## Al2Pd in Fm-3m, No. 225
DFT (LDA) results
mean density of states in a window of roughly ±0.4 eV centred on EF: 0.390 states/eV per atom

## ZrTi2SnSe8 in C2/m
r2SCAN+D3(BJ) results
unit cell dimension a: 12.86 Å
b-axis lattice constant: 7.378 Å
length of lattice vector c: 6.080 Å
crystallographic density Dx: 5.396 g cm⁻³
mean distance to the closest neighbouring atom: 2.593 Å
lattice parameter β (conventional cell): 90.44 degrees

## RuPt2 in I4/mmm, (001) surface, 11.7 Å film
DFT-r2SCAN results
workfunction: 5.5 eV

## Fe6Co2PdPtNi6 in Fmm2
DFT-r2SCAN results
mean density of states in a window of roughly ±0.4 eV centred on EF: 0.691 states/eV per atom
spin polarisation near the Fermi level: -62.50 %
largest on-site spin moment: 3.176 Bohr magnetons
Fe3CoPtNi3–Fe3CoPdNi3 mixing energy (Pmm2 endmembers as reference): -1.792 meV atom⁻¹

## InNZr4 in P2/m, No. 10, neutral vacant Zr site (site 3 of 5), 24-atom host supercell
DFT-HSE06 results
remark: doubtful: the average over energy may be far from the value at the Fermi level itself, and can even change the other way
mean density of states in a window of roughly ±0.4 eV centred on EF: 0.522 states/eV per atom

## LiUN2 in I41/amd, (001) surface, 5.5 Å film
DFT-HSE06 results
ionization energy: 3.0 eV

## bct elemental tin(101) slab in I4/mmm, No. 139, 12.8 Å slab
DFT-PBEsol results
remark: doubtful
γ_surf: 0.5 J/m²
measured: Sn (I41/amd): mean surface energy = 0.68 J/m² (solid at melting point)

## GaMnSn in I4/mmm, No. 139
PET-OMat-S (machine-learned potential) results
formation enthalpy: -0.1 eV/atom